DFT results

1. L11 NiCu [R-3m]: EAM (force field) lowest zone-center optical phonon frequency (negative if imaginary) 120.4 1/cm
2. Na4BaS2Cl2 [P4/mmm, tetragonal]: GGA-PBEsol lowest zone-center optical phonon frequency (negative if imaginary) -30.01 1/cm, one-third of the trace of the high-frequency dielectric tensor 3.116, static refractive index n(0) averaged over directions 1.765, ne − no 0.129
3. AlH3 [R-3c]: GGA-PBEsol lowest zone-center optical phonon frequency (negative if imaginary) 285.8 1/cm
4. Fe2CoPt5Ni2 [P4mm, tetragonal]: PET-OMat-S (machine-learned potential) lowest zone-center optical phonon frequency (negative if imaginary) 42.95 1/cm
5. BN, sheet, +2.4% uniaxial strain along a shortest lattice vector, other dimensions held: Tersoff (force field) lowest zone-center optical phonon frequency (negative if imaginary) 888.7 1/cm
6. CsI [Fm-3m], -3% biaxial strain in the (001) plane: PET-MAD-S 1.6 (machine-learned potential) lowest zone-center optical phonon frequency (negative if imaginary) 57.38 1/cm
7. TaRe [Cmmm]: GGA-PBE lowest zone-center optical phonon frequency (negative if imaginary) 137.1 1/cm
8. Sc2AgSn [F-43m, cubic]: GGA-PBE lowest zone-center optical phonon frequency (negative if imaginary) 72.23 1/cm
9. RbCdF3 (rubidium cadmium fluoride) [Pm-3m, cubic], in the RbZnF3 lattice: GGA-PBEsol lowest zone-center optical phonon frequency (negative if imaginary) -86.24 1/cm, one-third of the trace of the high-frequency dielectric tensor 2.610, static refractive index n(0) averaged over directions 1.615, ne − no 0.000
10. PdRu3 [Pm-3m, cubic]: PBE+D3(BJ) lowest zone-center optical phonon frequency (negative if imaginary) 142.1 1/cm
11. Hf2Sn2PI [P4mm, tetragonal]: PET-OMat-S (machine-learned potential) lowest zone-center optical phonon frequency (negative if imaginary) 56.65 1/cm
12. GeO2 (germanium dioxide) [I41/amd, tetragonal]: SevenNet-0+D3(BJ) (machine-learned potential) lowest zone-center optical phonon frequency (negative if imaginary) 187.6 1/cm
13. Ge3Si [R3m], -3% biaxial strain in the (10-10) plane: PET-OMAD-S (machine-learned potential) lowest zone-center optical phonon frequency (negative if imaginary) 57.83 1/cm
14. theta-CuGa2 [P4/mmm, tetragonal], biaxially strained by +4.5% in the (001) plane, cell otherwise fixed: PET-OMat-S (machine-learned potential) lowest zone-center optical phonon frequency (negative if imaginary) 47.73 1/cm
15. HfMoCN [P3m1, trigonal]: PET-OMat-S (machine-learned potential) lowest zone-center optical phonon frequency (negative if imaginary) 151.4 1/cm
16. HfZrO4 (HZO) [P-4m2, tetragonal], [001]–[110] shear strain: +3%: GGA-PBEsol lowest zone-center optical phonon frequency (negative if imaginary) 101.0 1/cm
17. SnGe2Si3N8 [Pm, monoclinic]: PET-OMAD-S (machine-learned potential) lowest zone-center optical phonon frequency (negative if imaginary) 98.21 1/cm
18. Sr2GaTaO6 [Fm-3m], +3% biaxial strain in the (110) plane: GGA-PBEsol lowest zone-center optical phonon frequency (negative if imaginary) -112.6 1/cm, one-third of the trace of the high-frequency dielectric tensor 4.580, static refractive index n(0) averaged over directions 2.140
19. Bi3PO7 [P-1, triclinic]: SevenNet-0+D3(BJ) (machine-learned potential) lowest zone-center optical phonon frequency (negative if imaginary) -264.3 1/cm
20. CaZn2P2 [P-3m1], +1% biaxial strain in the (0001) plane: GGA-PBEsol lowest zone-center optical phonon frequency (negative if imaginary) 89.75 1/cm
21. AlZrCN [P4/mmm, tetragonal], -0.75% (001) biaxial strain: GGA-PBE lowest zone-center optical phonon frequency (negative if imaginary) -70.86 1/cm
22. HfTiN2 [P4/nmm, tetragonal]: PET-MAD-S 1.6 (machine-learned potential) lowest zone-center optical phonon frequency (negative if imaginary) 94.63 1/cm
23. InGaSe2 [R3m], +2% biaxial strain in the (0001) plane: PET-OMat-S+D3(BJ) (machine-learned potential) lowest zone-center optical phonon frequency (negative if imaginary) 44.57 1/cm
24. Cu5AuSn2 [Amm2, orthorhombic]: PET-OMat-S (machine-learned potential) lowest zone-center optical phonon frequency (negative if imaginary) 60.94 1/cm
25. HgZnS2 [R3m, rhombohedral], +2% (0001) biaxial strain: DFT-LDA lowest zone-center optical phonon frequency (negative if imaginary) 38.36 1/cm
26. LiMn2InTe4 [I-42m, tetragonal]: MACE-MPA-0 (machine-learned potential) lowest zone-center optical phonon frequency (negative if imaginary) 46.54 1/cm
27. Co2NiSi6 [I4/mmm, tetragonal], uniaxially strained by +2% along [100]: MACE-MPA-0 (machine-learned potential) lowest zone-center optical phonon frequency (negative if imaginary) 128.3 1/cm
28. C40 chromium disilicide [P6222, hexagonal], 3 GPa: GGA-PBEsol lowest zone-center optical phonon frequency (negative if imaginary) 206.9 1/cm
29. Ge9Si [I-4m2, tetragonal], [001]–[100] shear strain: +3.6%: PBE+D3 lowest zone-center optical phonon frequency (negative if imaginary) 60.51 1/cm
30. Al4As3Sb [R3m], -1% biaxial strain in the (0001) plane: GGA-PBE lowest zone-center optical phonon frequency (negative if imaginary) 47.65 1/cm
31. NbWSi4 [Cmmm]: MACE-MPA-0 (machine-learned potential) lowest zone-center optical phonon frequency (negative if imaginary) 149.1 1/cm
32. MgCoO2 [P3m1]: rigid-ion Morse (force field) (remark: not the ground state) lowest zone-center optical phonon frequency (negative if imaginary) 49.79 1/cm